Simulation summary

With ωB97M-V/SMD//B3LYP-D4, we obtain for the first transition state in the aqueous oxidation of the Ge-Ge bond of GeH(GeH3)F-GeH3 (a cluster model of germanium) by H2O2 (3 further explicit waters, etchant at 1 mol/L, multistep oxidation; at this point: Ge-O forms and 2 H transfers) a Ge-Ge Wiberg bond order (bond to the leaving group) of 0.96, an intrinsic atomic orbital charge on the central Ge of 0.58 e, an intrinsic atomic orbital charge on the leaving Ge of 0.24 e and a Ge-O Wiberg bond order (forming bond) of 0.43.
Calculations on the transition state in the aqueous oxidation of the Ge-Ge bond of Ge(GeH3)3-GeH3 (a cluster model of germanium) by H2O2 (3 further explicit waters, etchant at 1 mol/L, one-step oxidation; at this point: 2 Ge-O bonds form, Ge-Ge breaks, O-O breaks and H transfer) with ωB97M-V/SMD//B3LYP-D4 (remark: probably too high, as this functional overestimates saddles with a long O-O bond) yield a Ge-Ge Wiberg bond order (bond to the leaving group) of 0.66, an intrinsic atomic orbital charge on the central Ge of -0.02 e, an intrinsic atomic orbital charge on the leaving Ge of 0.42 e and a Ge-O Wiberg bond order (forming bond) of 0.21.
With ωB97M-V/SMD//B3LYP-D4, we obtain for water-solvated GeH2F-GeH3 (starting structure, before any attack on the bond at the dash) a Ge-Ge Wiberg bond order (bond to the leaving group) of 0.97, an intrinsic atomic orbital charge on the central Ge of 0.77 e, an intrinsic atomic orbital charge on the leaving Ge of 0.28 e, a HOMO energy of -9.987 eV and a LUMO energy (may be a diffuse state) of 1.102 eV.
Calculations on the first transition state in the aqueous oxidation of the Ge-Ge bond of GeH(SiH3)2-GeH3 (a cluster model of SiGe) by HO2⁻ (3 further explicit waters, etchant at 1 mol/L, multistep oxidation; at this point: Ge-O forms and Ge-Ge breaks) with ωB97M-V/SMD//B3LYP-D4 yield a Ge-Ge Wiberg bond order (bond to the leaving group) of 0.06, an intrinsic atomic orbital charge on the central Ge of -0.54 e and an intrinsic atomic orbital charge on the leaving Ge of 0.79 e.
Calculations on the transition state in the aqueous oxidation of the Ge-Ge bond of Ge(GeH3)(OH)2-GeH3 (a cluster model of germanium) by Cl2 (3 further explicit waters, etchant at 1 mol/L, one-step oxidation; at this point: 2 Ge-Cl bonds form, Ge-Ge breaks and Cl-Cl breaks) with ωB97M-V/SMD//B3LYP-D4 yield a Ge-Ge Wiberg bond order (bond to the leaving group) of 0.67, an intrinsic atomic orbital charge on the central Ge of 0.95 e, an intrinsic atomic orbital charge on the leaving Ge of 0.27 e and a Ge-Cl Wiberg bond order (forming bond) of 0.18.
Calculations on the first transition state in the aqueous cleavage of the Ge-Ge bond of Ge(GeH3)F2-GeH3 (a cluster model of germanium) by HF (3 further explicit waters, etchant at 1 mol/L, direct path with no adduct; at this point: Ge-F forms, Ge-Ge breaks and 2 H transfers) with ωB97M-V/SMD//B3LYP-D4 (remark: the vibrations don't confirm a saddle) yield a Ge-Ge Wiberg bond order (bond to the leaving group) of 0.06, an intrinsic atomic orbital charge on the central Ge of 1.45 e, an intrinsic atomic orbital charge on the leaving Ge of -0.35 e and a Ge-F Wiberg bond order (forming bond) of 0.61.
With ωB97M-V/SMD//B3LYP-D4, we obtain for the first intermediate in the aqueous cleavage of the Ge-Ge bond of GeH2F-GeH3 (a cluster model of germanium) by water (3 further explicit waters, in pure water, associative path; at this point: adduct) a Ge-Ge Wiberg bond order (bond to the leaving group) of 0.96, an intrinsic atomic orbital charge on the central Ge of 0.73 e, an intrinsic atomic orbital charge on the leaving Ge of 0.24 e and a Ge-O Wiberg bond order (new bond) of 0.41.
With ωB97M-V/SMD//B3LYP-D4, we obtain for the intermediate in the aqueous oxidation of the Ge-Ge bond of GeH(GeH3)(OH)-GeH3 (a cluster model of germanium) by H2O2 (3 further explicit waters, etchant at 1 mol/L, multistep oxidation; at this point: adduct) a Ge-Ge Wiberg bond order (bond to the leaving group) of 0.96, an intrinsic atomic orbital charge on the central Ge of 0.56 e and an intrinsic atomic orbital charge on the leaving Ge of 0.25 e.
With ωB97M-V/SMD//B3LYP-D4, we obtain for the second transition state in the aqueous cleavage of the Ge-Ge bond of Ge(GeH3)F2-GeH3 (a cluster model of germanium) by F⁻ (3 further explicit waters, etchant at 1 mol/L, associative path; at this point: Ge-O forms) a Ge-Ge Wiberg bond order (bond to the leaving group) of 0.87, an intrinsic atomic orbital charge on the central Ge of 1.12 e, an intrinsic atomic orbital charge on the leaving Ge of 0.21 e and a Ge-O Wiberg bond order (forming bond) of 0.09.
Calculations on the first intermediate in the aqueous cleavage of the Ge-Ge bond of GeH(OH)2-GeH3 (a cluster model of germanium) by F⁻ (3 further explicit waters, etchant at 1 mol/L, associative path; at this point: adduct) with ωB97M-V/SMD//B3LYP-D4 yield a Ge-Ge Wiberg bond order (bond to the leaving group) of 0.93, an intrinsic atomic orbital charge on the central Ge of 1.05 e, an intrinsic atomic orbital charge on the leaving Ge of 0.25 e and a Ge-F Wiberg bond order (new bond) of 0.30.
Calculations on the first transition state in the aqueous cleavage of the Ge-Ge bond of Ge(GeH3)(SiH3)(OH)-GeH3 (a cluster model of SiGe) by OH⁻ (3 further explicit waters, etchant at 1 mol/L, associative path; at this point: Ge-O forms and H transfer) with ωB97M-V/SMD//B3LYP-D4 yield a Ge-Ge Wiberg bond order (bond to the leaving group) of 0.96, an intrinsic atomic orbital charge on the central Ge of 0.42 e, an intrinsic atomic orbital charge on the leaving Ge of 0.26 e and a Ge-O Wiberg bond order (forming bond) of 0.09.
Calculations on the first transition state in the aqueous oxidation of the Ge-Ge bond of GeH(OH)2-GeH3 (a cluster model of germanium) by H2O2 (3 further explicit waters, etchant at 1 mol/L, multistep oxidation; at this point: Ge-O forms and 2 H transfers) with ωB97M-V/SMD//B3LYP-D4 yield a Ge-Ge Wiberg bond order (bond to the leaving group) of 0.94, an intrinsic atomic orbital charge on the central Ge of 1.01 e, an intrinsic atomic orbital charge on the leaving Ge of 0.26 e and a Ge-O Wiberg bond order (forming bond) of 0.33.
With ωB97M-V/SMD//B3LYP-D4, we obtain for the intermediate in the aqueous oxidation of the Ge-Ge bond of GeH2(OH)-GeH3 (a cluster model of germanium) by peracetic acid (3 further explicit waters, etchant at 1 mol/L, multistep oxidation; at this point: adduct) a Ge-Ge Wiberg bond order (bond to the leaving group) of 0.97, an intrinsic atomic orbital charge on the central Ge of 0.65 e and an intrinsic atomic orbital charge on the leaving Ge of 0.26 e.
With ωB97M-V/SMD//B3LYP-D4, we obtain for the transition state in the aqueous cleavage of the Ge-Ge bond of GeH(SiH3)2-GeH3 (a cluster model of SiGe) by HF (3 further explicit waters, etchant at 1 mol/L, direct path with no adduct; at this point: Ge-F forms, Ge-Ge breaks and 4 H transfers) a Ge-Ge Wiberg bond order (bond to the leaving group) of 0.09, an intrinsic atomic orbital charge on the central Ge of 0.47 e, an intrinsic atomic orbital charge on the leaving Ge of -0.19 e and a Ge-F Wiberg bond order (forming bond) of 0.52.
With ωB97M-V/SMD//B3LYP-D4, we obtain for the second intermediate in the aqueous cleavage of the Ge-Ge bond of Ge(GeH3)F2-GeH3 (a cluster model of germanium) by F⁻ (3 further explicit waters, etchant at 1 mol/L, associative path; at this point: adduct) a Ge-Ge Wiberg bond order (bond to the leaving group) of 0.85, an intrinsic atomic orbital charge on the central Ge of 1.12 e, an intrinsic atomic orbital charge on the leaving Ge of 0.17 e and a Ge-O Wiberg bond order (new bond) of 0.24.
Calculations on the first transition state in the aqueous oxidation of the Ge-Ge bond of Ge(OH)3-GeH3 (a cluster model of germanium) by H2O2 (3 further explicit waters, etchant at 1 mol/L, multistep oxidation; at this point: Ge-O forms and 2 H transfers) with ωB97M-V/SMD//B3LYP-D4 yield a Ge-Ge Wiberg bond order (bond to the leaving group) of 0.89, an intrinsic atomic orbital charge on the central Ge of 1.32 e, an intrinsic atomic orbital charge on the leaving Ge of 0.24 e and a Ge-O Wiberg bond order (forming bond) of 0.38.
Calculations on the first transition state in the aqueous cleavage of the Ge-Ge bond of GeH(OH)2-GeH3 (a cluster model of germanium) by F⁻ (3 further explicit waters, etchant at 1 mol/L, associative path; at this point: Ge-F forms) with ωB97M-V/SMD//B3LYP-D4 yield a Ge-Ge Wiberg bond order (bond to the leaving group) of 0.95, an intrinsic atomic orbital charge on the central Ge of 1.04 e, an intrinsic atomic orbital charge on the leaving Ge of 0.27 e and a Ge-F Wiberg bond order (forming bond) of 0.11.
Calculations on the transition state in the aqueous oxidation of the Ge-Ge bond of Ge(GeH3)(SiH3)(OH)-GeH3 (a cluster model of SiGe) by peracetic acid (3 further explicit waters, etchant at 1 mol/L, one-step oxidation; at this point: 3 Ge-O bonds form, Ge-Ge breaks and O-O breaks) with ωB97M-V/SMD//B3LYP-D4 (remark: probably too high, as this functional overestimates saddles with a long O-O bond) yield a Ge-Ge Wiberg bond order (bond to the leaving group) of 0.68, an intrinsic atomic orbital charge on the central Ge of 0.47 e, an intrinsic atomic orbital charge on the leaving Ge of 0.34 e and a Ge-O Wiberg bond order (forming bond) of 0.27.
With ωB97M-V/SMD//B3LYP-D4, we obtain for the first transition state in the aqueous cleavage of the Ge-Ge bond of Ge(GeH3)(OH)2-GeH3 (a cluster model of germanium) by water (helped by HF) (3 further explicit waters, etchant at 1 mol/L, direct path with no adduct; at this point: Ge-O forms, Ge-Ge breaks and 3 H transfers) a Ge-Ge Wiberg bond order (bond to the leaving group) of 0.16, an intrinsic atomic orbital charge on the central Ge of 1.28 e, an intrinsic atomic orbital charge on the leaving Ge of -0.38 e and a Ge-O Wiberg bond order (forming bond) of 0.69.
With ωB97M-V/SMD//B3LYP-D4, we obtain for the intermediate in the aqueous oxidation of the Ge-Ge bond of GeHF2-GeH3 (a cluster model of germanium) by HO2⁻ (3 further explicit waters, etchant at 1 mol/L, multistep oxidation; at this point: adduct) a Ge-Ge Wiberg bond order (bond to the leaving group) of 0.94, an intrinsic atomic orbital charge on the central Ge of 1.05 e, an intrinsic atomic orbital charge on the leaving Ge of 0.28 e and a Ge-O Wiberg bond order (new bond) of 0.63.
With ωB97M-V/SMD//B3LYP-D4, we obtain for the transition state in the aqueous oxidation of the Ge-Ge bond of GeH(SiH3)2-GeH3 (a cluster model of SiGe) by peracetic acid (3 further explicit waters, etchant at 1 mol/L, one-step oxidation; at this point: 2 Ge-O bonds form, Ge-Ge breaks and O-O breaks) (remark: probably too high, as this functional overestimates saddles with a long O-O bond) a Ge-Ge Wiberg bond order (bond to the leaving group) of 0.71, an intrinsic atomic orbital charge on the central Ge of -0.01 e, an intrinsic atomic orbital charge on the leaving Ge of 0.40 e and a Ge-O Wiberg bond order (forming bond) of 0.19.
Calculations on the transition state in the aqueous oxidation of the Ge-Ge bond of GeH2(GeH3)-GeH3 (a cluster model of germanium) by H2O2 (3 further explicit waters, etchant at 1 mol/L, one-step oxidation; at this point: 2 Ge-O bonds form, Ge-Ge breaks, O-O breaks and 4 H transfers) with ωB97M-V/SMD//B3LYP-D4 (remark: probably too high, as this functional overestimates saddles with a long O-O bond) yield a Ge-Ge Wiberg bond order (bond to the leaving group) of 0.65, an intrinsic atomic orbital charge on the central Ge of 0.28 e, an intrinsic atomic orbital charge on the leaving Ge of 0.39 e and a Ge-O Wiberg bond order (forming bond) of 0.27.
Calculations on the first intermediate in the aqueous cleavage of the Ge-Ge bond of Ge(GeH3)(OH)2-GeH3 (a cluster model of germanium) by OH⁻ (3 further explicit waters, etchant at 1 mol/L, associative path; at this point: adduct) with ωB97M-V/SMD//B3LYP-D4 yield a Ge-Ge Wiberg bond order (bond to the leaving group) of 0.91, an intrinsic atomic orbital charge on the central Ge of 0.94 e and an intrinsic atomic orbital charge on the leaving Ge of 0.21 e.
Calculations on the intermediate in the aqueous oxidation of the Ge-Ge bond of GeH(OH)2-GeH3 (a cluster model of germanium) by H2O2 (3 further explicit waters, etchant at 1 mol/L, multistep oxidation; at this point: adduct) with ωB97M-V/SMD//B3LYP-D4 yield a Ge-Ge Wiberg bond order (bond to the leaving group) of 0.91, an intrinsic atomic orbital charge on the central Ge of 1.02 e and an intrinsic atomic orbital charge on the leaving Ge of 0.22 e.